Simulation summary

Ir3Ni5Si8 (space group Cm), neutral Ni vacancy (next to 2 Ir, 2 Ni and 6 Si), 32-atom cell; PBEsol; density of states within about 0.4 eV of the Fermi level: 0.259 states/eV per atom
MgSc2Zn (space group No. 99), Ga at the Zn position (Ga_Zn), site fraction 1/8; PBEsol; density of states within about 0.4 eV of the Fermi level: 0.964 states/eV per atom
Hf3Ti2NbCoSb2 (space group No. 38); optB88-vdW; density of states within about 0.4 eV of the Fermi level: 0.809 states/eV per atom; energy of mixing from Hf3Ti3CoSb2 and Hf3Nb3CoSb2 in the P-62m structure: -5.228 meV/atom
Ba2AuCu (space group No. 26), neutral vacancy on the Ba sublattice (V_Ba) (next to 4 Au and 3 Cu), supercell of 32 atoms; r2SCAN+SOC; density of states within about 0.4 eV of the Fermi level: 0.646 states/eV per atom
MgMn2Te4 (space group No. 141), neutral vacancy on the Mg sublattice (V_Mg), supercell of 28 atoms; HSE06; density of states within about 0.4 eV of the Fermi level: 0.325 states/eV per atom; spin polarisation near the Fermi level: 94.35 %; net spin moment of the cell: 30 μB; largest spin moment on one atom: 4.429 μB
V3Ni2 (space group No. 69); SOGGA; density of states within about 0.4 eV of the Fermi level: 0.939 states/eV per atom
TaMo3Se6Te2 (space group No. 8), neutral vacancy on the Te sublattice (V_Te) (next to 1 Mo and 2 Ta), supercell of 24 atoms; r2SCAN+rVV10 (remark: doubtful: the average over energy may be far from the value at the Fermi level itself, and can even change the other way); density of states within about 0.4 eV of the Fermi level: 0.173 states/eV per atom
half-Heusler MgNiSb (space group F-43m), In substituting for Mg, 1 in 8; optB88-vdW; density of states within about 0.4 eV of the Fermi level: 0.459 states/eV per atom
A15 V3Pd (space group Pm-3n), Hf substituting for V, 1 in 24; r2SCAN; density of states within about 0.4 eV of the Fermi level: 1.219 states/eV per atom
Mg2NiIn8 (space group No. 123); HSE12; density of states within about 0.4 eV of the Fermi level: 0.330 states/eV per atom
VPt3 (space group Pm-3m), As substituting for V, 12.5% As; MS0; density of states within about 0.4 eV of the Fermi level: 0.915 states/eV per atom; spin polarisation near the Fermi level: 49.06 %; net spin moment of the cell: 9.77 μB; largest spin moment on one atom: 1.747 μB
HfPd2P2 (space group No. 164), neutral antisite Hf on the P sublattice (Hf_P), supercell of 30 atoms; HSE06; density of states within about 0.4 eV of the Fermi level: 0.390 states/eV per atom
PbSnRu2O6 (space group No. 146), vanadium at the Ru position (site 1 of 2), site fraction 1/6; vdW-DF-cx; density of states within about 0.4 eV of the Fermi level: 0.546 states/eV per atom; spin polarisation near the Fermi level: -25.78 %; net spin moment of the cell: 3.901 μB; largest spin moment on one atom: 0.747 μB
Pt2Si (space group I4/mmm), Zn substituting for Pt, 12.5% Zn; HSE06; density of states within about 0.4 eV of the Fermi level: 0.262 states/eV per atom
Ti6MnP2 (space group P31m), Hf substituting for Ti (12-fold site), 1 in 18; HSE06 (remark: doubtful: the cells may differ in a second way, such as a distortion that only some of them made, so their differences needn't come from the stated change); density of states within about 0.4 eV of the Fermi level: 0.434 states/eV per atom
Sr2LuWO6 (space group C2/m), neutral Sr interstitial, 30-atom cell; PBEsol; density of states within about 0.4 eV of the Fermi level: 0.402 states/eV per atom
RuCo2Ni3Al6 (space group P2/m); MS-PBEl; density of states within about 0.4 eV of the Fermi level: 0.346 states/eV per atom; spin polarisation near the Fermi level: 20.07 %; largest spin moment on one atom: 0.500 μB
Pt8Ag (space group I4/mmm); vdW-DF3-opt2; density of states within about 0.4 eV of the Fermi level: 1.066 states/eV per atom
Sr2CaAu (space group No. 62); r2SCAN+D3(BJ); density of states within about 0.4 eV of the Fermi level: 0.881 states/eV per atom
LaCu2Zn10 (space group P-1), neutral O interstitial, 26-atom cell; PBEsol; density of states within about 0.4 eV of the Fermi level: 0.326 states/eV per atom
NbSn2S6, sheet; r2SCAN-L; density of states within about 0.4 eV of the Fermi level: 0.242 states/eV per atom
CaNi4Si2 (space group No. 136); PBEsol; density of states within about 0.4 eV of the Fermi level: 0.567 states/eV per atom; shear modulus (Hill average): 71.41 GPa; Young's modulus (Hill average): 185.6 GPa; elastic constant C11: 202.0 GPa; elastic constant C12: 114.6 GPa; elastic constant C13: 131.4 GPa
AuCu2GaTe4 (space group I-42m); r2SCAN; density of states within about 0.4 eV of the Fermi level: 0.524 states/eV per atom
MnHfAs2 (space group No. 164), Si at the As position (Si_As) (next to 3 Hf and 3 Mn), site fraction 1/16; PBEsol; density of states within about 0.4 eV of the Fermi level: 0.535 states/eV per atom; spin polarisation near the Fermi level: -7.57 %; largest spin moment on one atom: 3.108 μB
Nb8As3P5 (space group No. 25); r2SCAN+D3(BJ)-ATM; density of states within about 0.4 eV of the Fermi level: 0.248 states/eV per atom
Zr3Ta2Ti3Si8 (space group Pm), neutral Ta vacancy (site 2 of 2), 32-atom cell; r2SCAN+D3(BJ); density of states within about 0.4 eV of the Fermi level: 0.385 states/eV per atom
Nb (space group Im-3m); r2SCAN; density of states within about 0.4 eV of the Fermi level: 1.392 states/eV per atom
Ru2Ir9Ni (space group No. 123), neutral antisite Ni on the Ru sublattice (Ni_Ru), supercell of 48 atoms; r2SCAN; density of states within about 0.4 eV of the Fermi level: 0.997 states/eV per atom
TiPdTe4 (space group No. 164), Co at the Pd position (Co_Pd), site fraction 1/4; r2SCAN+rVV10; density of states within about 0.4 eV of the Fermi level: 0.474 states/eV per atom
ε-Ti2N (space group P42/mnm), Ce substituting for Ti, 25% Ce; PBEsol+SOC; density of states within about 0.4 eV of the Fermi level: 1.192 states/eV per atom
Heusler Co2MnGa (space group Fm-3m), Bi substituting for Mn, 1 in 8; r2SCAN+rVV10; density of states within about 0.4 eV of the Fermi level: 0.704 states/eV per atom; spin polarisation near the Fermi level: 5.98 %; net spin moment of the cell: 33.94 μB; largest spin moment on one atom: 3.163 μB
IrSn2 (space group No. 225), Cr at the Sn position (Cr_Sn), site fraction 1/16; r2SCAN; density of states within about 0.4 eV of the Fermi level: 0.423 states/eV per atom; spin polarisation near the Fermi level: 5.32 %; net spin moment of the cell: 2.621 μB; largest spin moment on one atom: 3.409 μB